{"compound": "ZrCoGe₂", "space_group": "#129", "method": "MACE-MPA-0 (machine-learned potential)", "bulk modulus B [GPa]": 132}
{"compound": "PbGe5Si2", "space_group": "Pmm2", "method": "GGA-PBEsol", "volume per atom [Å3/atom]": 24}
{"compound": "BaSr₃Mg₂P₄", "space_group": "#8", "method": "GW (G₀W₀@HSE06)", "calculated bandgap [eV]": 2.2}
{"compound": "Sc₂CoPt₃Ag₂", "space_group": "#69", "method": "r2SCAN+rVV10", "N(E) within ~0.4 eV of EF [states/eV per atom]": 0.294, "spin polarization around the Fermi energy [%]": -28.36, "largest atomic spin magnetic moment [Bohr magnetons]": 1.580}